We ran r²SCAN on the (100) Co4Cr2O9 surface [#60] and found that its surface energy γ is 1.54 J/m².

We ran r²SCAN on the (110) surface of NaLiMg2Al(PO4)3 [Iba2] and found that its surface energy γ is 1.13 J/m².